Simulation summary

We ran LC-ωPBE-D3(BJ)/SMD//B3LYP-D4 on the H₃PO₄-assisted Si-O hydrolysis step in aqueous etching of SiO₂ (modeled by the Si(OSiH₃)(OH)F-OSiH₃ cluster) (3 extra explicit H2O, [etchant] = 1 M, associative pathway) (remark: this method missed its lab check; in ωB97M-V/SMD it lies below a neighboring minimum, so is no barrier from that side) and found that its Gibbs free energy of TS3 (H transfer) relative to the separated reactants at 25 °C is 49.8 kJ mol⁻¹ and its G(TS4) − G(separated reactants) for Si-O cleavage at 25 °C is 56.3 kJ mol⁻¹. When the gas-phase dissociation MoCpMe2⁻ → MoCpMe + CH3⁻ is calculated with ωB97M-V//ωB97X-D3(BJ) (remark: not checked against measurements; a ground state's spin is unsure), the dissociation energy at 0 K is 3.18 eV. When tetrakis(ethylmethylamido)hafnium adsorbed on O-precovered W(110) (θ = 0.5 ML, threefold hollows, 2×1 structure) (1.13 nm² of surface per supercell) is calculated with transition-state theory on rev-vdW-DF2//r2SCAN+rVV10 (remark: not checked against measurements; crowded by its periodic images), the Arrhenius activation energy for molecular desorption (250 °C) is 2.02 eV, the log10(k_des/s⁻¹) for molecular desorption at 150 °C is 0.0, the log10(k_des/s⁻¹) for molecular desorption at 250 °C is 4.6, the log10(k_des/s⁻¹) for molecular desorption at 350 °C is 7.8 and the log10(k_des/s⁻¹) for molecular desorption at 450 °C is 10.0. We ran HSE06-D3(BJ)//r2SCAN+rVV10 on the reaction MoOCl4 → MoOCl4* (with its Mo=O added across a bond of the surface's Si, which opens) on α-cristobalite SiO₂(101) slab with 4.9 Si-H terminations per nm² of surface (1.63 nm² of surface per supercell) (remark: r2SCAN+rVV10 missed its lab check on barriers) and found that its activation energy E_a referenced to the adsorbed state is 1.78 eV and its E_TS − E(separated reactants) is 1.08 eV. We ran LAK on r2SCAN geometries on a Ga atom (bonded to 4 O; 2.49 Å from the defect) at an O vacancy holding two H (charge +2; as one H on metal and a hydroxyl; the missing O was bonded to 2 In, 1 Ga and 1 Zn; nearest metals In at 2.0 Å, In at 2.2 Å, Ga at 2.2 Å, Zn at 2.9 Å and Ga at 3.4 Å) in amorphous indium gallium zinc oxide with an atomic ratio of In:Ga:Zn = 3:1:2 (remark: such values missed their lab check; a learned potential made the glass) and found that its ⁷¹Ga quadrupole coupling constant (C_Q) is -12.0 MHz. We ran r2SCAN-D4//ωB97X-D3(BJ) on H atom loss from gaseous PH₂(SH) to form PH(SH) (remark: not checked against measurements) and found that its bond dissociation energy at 0 K is 3.03 eV. When the etch step (*Ge)2(*SiH)SiH + HCl(g) → (*Ge)2SiHCl + *SiH2 (HCl breaking the Si-Si dimer bond; Ge in place of two of the site's Si neighbours) on Si(100)-(2×1), with one H on each dimer atom (1.18 nm² cell) is calculated with rev-vdW-DF2//r2SCAN+rVV10 (remark: not checked against measurements), the E_ads before reaction (negative = bound) is -0.14 eV and the energy of reaction, separated reactants to product is -0.92 eV. When perovskite SrTiO₃ with 1 Sc_Ti and 1 Ta_Ti substitutions in 4 formula units (most favorable arrangement found, cell and ions relaxed, space group P1, pseudo-cubic axes with a ≤ b ≤ c, monodomain fixed-strain response at 0 K) is calculated with DFT (LDA) (remark: the same calculation in r2SCAN+rVV10 missed its lab check; functionals disagree on how polar it is; seems to include a switch that may be irreversible; the cell is polar, so this may be a frozen ferroelectric's response; omits the quantum motion that keeps real SrTiO3 non-polar), the ΔD/(ε_0 ΔE) along b between E = ±1 MV/cm is 150, the electric-field-induced polarisation at 1 MV/cm along the stiffer of +b and −b is 8.85 μC cm⁻², the volumetric capacitive energy density at 1 MV cm⁻¹ along b, for the field sign giving the smaller induced polarization is 3.46 J/cm³, the field-induced polarization at 1 MV/cm along b in the softer sense is 17.54 μC cm⁻² and the energy-storage density W at E = 1 MV/cm (E ∥ b, softer polarity) is 3.43 J/cm³. We ran DFT (LDA) on layered hexagonal (held flat) GaN with Sc on 16.7% of the cation sites (clamped to the wurtzite phase's (0001) plane at +2% biaxial strain, one quasi-random Ga40Sc8N48 cell) (remark: not checked against measurements) and found that its lattice constant a is 3.272 Å and its cell length c is 4.723 Å. When a free pair of neutral cobalt and lutetium atoms (lowest-lying state found, unrestricted orbitals) is calculated with scalar-relativistic LDA (remark: unlike r2SCAN's), the excess of α over β electrons at an interatomic distance of 0.3 Å is 2 and the excess of α over β electrons at an interatomic distance of 2 Å is 0.00. When the reaction Ti(N(CH3)2)2(NH)Cl* → Ti(N(CH3)2)2(NH)* + Cl* on N/Ti-terminated TiN(100) is calculated with optB88-vdW//rev-vdW-DF2 (remark: the same calculation in rev-vdW-DF2 missed its lab check), the energy barrier for the surface reaction from the adsorbed initial state is 1.08 eV. We ran r2SCAN+rVV10 on hydroxylated m-ZrO₂(-111) (4.5 bridging OH nm⁻²) after exchange of 0.8 OH nm⁻² for F (periodic surface cell, 1.33 nm² in area) (remark: from a provisional projection) and found that its mean ICOHP of the intact Zr–O back bonds before modification, for surface Zr bonded to 1 F of the added atoms is -3.87 eV and its post-modification mean ICOHP of surviving back bonds to O at surface Zr bonded to 1 added F is -3.74 eV.